Simulation summary

When Ag5Ga4Sn in C2/m is calculated with r2SCAN meta-GGA, the N(EF) including spin-orbit coupling is 0.32 per eV per atom.

When Rh2PtZn in I-4m2 is calculated with r2SCAN meta-GGA, the N(EF) including spin-orbit coupling is 0.73 per eV per atom and the cohesive energy including spin-orbit coupling is 4.54 eV/atom.

We ran r2SCAN meta-GGA on Sc2Rh4Ir2B in I4/mmm and found that its N(EF) including spin-orbit coupling is 0.50 per eV per atom and its cohesive energy including spin-orbit coupling is 6.15 eV/atom.

When Sc3Sb2S in P-3m1 is calculated with r2SCAN meta-GGA, the N(EF) including spin-orbit coupling is 0.32 per eV per atom.

When La6Bi2TeSe3 in C2/m is calculated with r2SCAN+rVV10, the N(EF) including spin-orbit coupling is 0.44 per eV per atom.

We ran r2SCAN meta-GGA on LaNiSb2 in P4/nmm and found that its N(EF) including spin-orbit coupling is 0.67 per eV per atom.

We ran r2SCAN meta-GGA on Zr6AgBi2 in P-62m and found that its N(EF) including spin-orbit coupling is 0.76 per eV per atom.

When TiCu5Au6 in Immm is calculated with r2SCAN meta-GGA, the N(EF) including spin-orbit coupling is 0.38 per eV per atom.

We ran r2SCAN meta-GGA on MgPt2Sn2 in Pmmn and found that its N(EF) including spin-orbit coupling is 0.29 per eV per atom.

When Hf2Ni9Al in P4/mmm is calculated with r2SCAN meta-GGA, the N(EF) including spin-orbit coupling is 0.38 per eV per atom and the cohesive energy including spin-orbit coupling is 5.20 eV/atom.

We ran r2SCAN meta-GGA on La2MgPt3Si4 in P-4m2 and found that its N(EF) including spin-orbit coupling is 0.33 per eV per atom and its cohesive energy including spin-orbit coupling is 5.41 eV/atom.

We ran r2SCAN meta-GGA on Sr2MgPt3Ga4 in P-4m2 and found that its N(EF) including spin-orbit coupling is 0.54 per eV per atom.

When HfFeCoSi2 in I-4m2 is calculated with r2SCAN meta-GGA, the N(EF) including spin-orbit coupling is 0.47 per eV per atom and the cohesive energy including spin-orbit coupling is 5.49 eV/atom.

We ran r2SCAN+rVV10 on CuPdTe4 in P2/m and found that its N(EF) including spin-orbit coupling is 0.58 per eV per atom.

When Mg2PdPt9 in P4/mmm is calculated with r2SCAN meta-GGA, the N(EF) including spin-orbit coupling is 0.85 per eV per atom.

When MgPdSn in F-43m is calculated with r2SCAN meta-GGA, the N(EF) including spin-orbit coupling is 0.42 per eV per atom.